crystal; space group; theory; shear modulus μ [GPa]; Young's modulus (Y) [GPa]
Eu-Ni-In compound EuNiIn5; P4/mmm, tetragonal; r2SCAN meta-GGA; 34; 87
VCrGeC; P-3m1; r2SCAN meta-GGA; 102; 255